DFT results

## magnesium aluminum tin arsenide Mg8AlSn7As16 (space group #82)
HSEsol results
mean atomic volume: 27 A^3/atom

## Sb3Se4 (space group #12)
r2SCAN+D4 results
mean atomic volume: 28 A^3/atom